DFT results

a free-standing (001) film of 6 cation layers cut from monoclinic (P21/c) HfO2, 2×1 cell, bare, doped with 1 Ca for Hf and 1 O vacancy per 53 Å² cell, dopants in the second cation layer / r2SCAN+rVV10 (remark: not checked against measurements; includes a lasting rearrangement of the host; includes a move of the O vacancy to the surface) / E_sol(Ca) per Ca, rocksalt CaO absorbed, monoclinic HfO2 expelled: 0.849 eV per Ca / change in the vacuum level difference across the slab relative to the undoped slab (surface closer to the dopants minus surface farther away): -0.24 eV
a free-standing (110) film of 6 cation layers cut from rutile (P42/mnm) TiO2, 2×1 cell, bare, doped with 1 Ca for Ti and 1 O vacancy per 38 Å² cell, dopants in the middle layers / one-shot HSE06 on r2SCAN+rVV10 orbitals and geometries (remark: not checked against measurements) / solution energy (taking up rock-salt CaO and giving off rutile TiO2): 1.416 eV per Ca